Calculated properties

Compound & Space group & Method & Remark & Highest phonon wavenumber at q = 0 (without LO–TO splitting) [1/cm] \\
\hline
InLu$_5$ & No. 123 & hybrid DFT (HSE06) & without LO-TO splitting & 124 \\